Crystal & Case & Theory & Remark & D(0 K) [eV] \\
\hline
loss of neutral NCO from Si(NCO)$_3$⁻ to form Si(NCO)$_2$⁻ in the gas phase & - & ωB97M-V//ωB97X-D3(BJ) & not checked against measurements & 4.91 \\
the gas-phase dissociation GaMe2(OAc)⁺ → GaMe(OAc)⁺ + CH3 & - & ωB97M-V//ωB97X-D3(BJ) & not checked against measurements & 0.68 \\
gas-phase decomposition of the SnCl(OH)$_2$⁻ anion to OH⁻ and neutral SnCl(OH) & - & ωB97M-V//ωB97X-D3(BJ) & not checked against measurements & 3.50 \\
gas-phase dissociation IrMeF3⁻ → IrMeF2 + F⁻ & - & ωB97M-V//ωB97X-D3(BJ) & not checked against measurements & 3.22 \\
the gas-phase dissociation SiCl3I⁻ → SiCl3⁻ + I & - & ωB97M-V//ωB97X-D3(BJ) & not checked against measurements & 1.23 \\
gas-phase release of a singly charged chlorine cation from HfCl$_3$(OSiH$_3$)⁺ to form HfCl$_2$(OSiH$_3$) & - & ωB97M-V//ωB97X-D3(BJ) & not checked against measurements & 7.42 \\
gas-phase dissociation La(iPrCp)⁻ → La + iPrCp⁻ & - & ωB97M-V//ωB97X-D3(BJ) & not checked against measurements; an atom's spin-orbit lowering may be too small & 2.87 \\
the gas-phase dissociation TiF2(NH3)⁻ → TiF2⁻ + NH3 & - & ωB97M-V//ωB97X-D3(BJ) & not checked against measurements; spin-contaminated & 0.39 \\
gas-phase decomposition of the Ir(SiH$_3$)(CO)$_3$⁻ anion to SiH$_3$⁻ and neutral Ir(CO)$_3$ & - & ωB97M-V//ωB97X-D3(BJ) & not checked against measurements & 3.66 \\
gas-phase dissociation Ru(NMe2)⁺ → Ru + NMe2⁺ & - & ωB97M-V//ωB97X-D3(BJ) & not checked against measurements; a ground state's spin is unsure; an atom's spin-orbit lowering may be too small; the ion is taken intact, though it has a lower isomer & 4.40 \\
gas-phase dissociation SiEtF3⁺ → SiF3⁺ + C2H5 & - & ωB97M-V//ωB97X-D3(BJ) & not checked against measurements & 2.44 \\
loss of Br⁻ from gaseous PF$_2$Br⁻ to give PF$_2$ & - & ωB97M-V//ωB97X-D3(BJ) & not checked against measurements & 0.59 \\
gas-phase reaction BBrI$_2$⁻ → BBrI⁻ + I & - & ωB97M-V//ωB97X-D3(BJ) & not checked against measurements & 2.63 \\
loss of Cl⁻ from gaseous FeCl$_3$⁻ to give FeCl$_2$ & - & ωB97M-V//ωB97X-D3(BJ) & not checked against measurements; unsure, as CCSD(T) disagrees & 2.88 \\
gas-phase dissociation Cu(acac)(SMe2)⁺ → Cu(acac) + Me2S⁺ & acac: acetylacetonato & ωB97M-V//ωB97X-D3(BJ) & not checked against measurements; the double hybrid and the other functionals disagree & 3.11 \\
gas-phase reaction InCl$_3$(NH$_3$)⁻ → InCl$_2$(NH$_3$)⁻ + Cl & - & ωB97M-V//ωB97X-D3(BJ) & not checked against measurements & 2.81 \\
gas-phase dissociation Mo(NtBu)2Cl2⁺ → Mo(NtBu)2Cl⁺ + Cl & - & ωB97M-V//ωB97X-D3(BJ) & not checked against measurements & 3.28 \\
gas-phase dissociation BH2(SMe)⁺ → BH(SMe) + H⁺ & - & ωB97M-V//ωB97X-D3(BJ) & not checked against measurements & 8.22 \\
gas-phase release of a singly charged oxygen cation from N$_2$O⁺ to form N$_2$ & parent molecule: nitrous oxide & ωB97M-V//ωB97X-D3(BJ) & not checked against measurements & 2.70 \\
dissociation of VCl$_3$(NCO)⁺ into VCl$_3$ and NCO⁺ in the gas phase & - & ωB97M-V//ωB97X-D3(BJ) & not checked against measurements & 5.39 \\
gas-phase dissociation AlMePh⁺ → AlMe⁺ + Ph & - & ωB97M-V//ωB97X-D3(BJ) & not checked against measurements & 4.01 \\
gas-phase dissociation SiH2(NMe2)⁻ → SiH(NMe2) + H⁻ & - & ωB97M-V//ωB97X-D3(BJ) & not checked against measurements & 2.44 \\
loss of O⁻ from gaseous TeOF$_2$⁻ to give TeF$_2$ & - & ωB97M-V//ωB97X-D3(BJ) & not checked against measurements & 4.84 \\
the gas-phase dissociation Mo(O)H⁻ → MoO + H⁻ & - & ωB97M-V//ωB97X-D3(BJ) & not checked against measurements; a ground state's spin is unsure & 3.43 \\
gas-phase dissociation GaMe2(PH3)⁺ → GaMe(PH3)⁺ + CH3 & - & ωB97M-V//ωB97X-D3(BJ) & not checked against measurements & 3.32 \\
the gas-phase dissociation CuCl(C2Me2)⁻ → Cu(C2Me2)⁻ (as loosely held pieces) + Cl & C2Me2: 2-butyne & ωB97M-V//ωB97X-D3(BJ) & not checked against measurements & 4.69 \\
gas-phase dissociation InMe2(CH2tBu)⁺ → InMe(CH2tBu) + CH3⁺ & - & ωB97M-V//ωB97X-D3(BJ) & not checked against measurements & 4.91 \\
gas-phase dissociation ZrEt4⁻ → ZrEt3 + C2H5⁻ & - & ωB97M-V//ωB97X-D3(BJ) & not checked against measurements & 3.34 \\
gas-phase dissociation WO2(NEtMe)2⁻ → WO(NEtMe)2 + O⁻ & - & ωB97M-V//ωB97X-D3(BJ) & not checked against measurements & 6.19 \\
loss of a neutral Zn atom from gaseous ZnH⁺ to give H⁺ & - & ωB97M-V//ωB97X-D3(BJ) & not checked against measurements & 6.53 \\
the gas-phase dissociation MgCl(NHtBu)⁺ → MgCl + NHtBu⁺ (rearranged) & - & ωB97M-V//ωB97X-D3(BJ) & not checked against measurements & 0.41 \\
unimolecular gas-phase decomposition of the rearranged GeI$_4$ monocation to GeI$_3$⁺ + I & - & ωB97M-V//ωB97X-D3(BJ) & not checked against measurements & 0.71 \\